Calculated properties

harmonic transition-state theory on optB88-vdW//rev-vdW-DF2 gives the reaction Rh(acac)(cod)* + H* → Rh(cod)* + Hacac* on Rh(100) (Hacac: acetylacetone (enol), acac: acetylacetonate, cod: 1,5-cyclooctadiene) (remark: the same calculation in rev-vdW-DF2 missed its lab check on barriers; the saddle is only one stage's, and another may be higher; DFT didn't follow the whole path) a log10 of the forward rate coefficient in s⁻¹ per surface site at 200 °C, for unit coverages of the reactants of 4.0, a log10 of the forward rate coefficient in s⁻¹ per surface site at 300 °C, for unit coverages of the reactants of 5.6, a log10 of the forward rate coefficient in s⁻¹ per surface site at 400 °C, for unit coverages of the reactants of 6.8 and a log₁₀(k_−1/s⁻¹), reverse step, per site with θ = 1 for each reacting adsorbate, T = 300 °C of 3.7.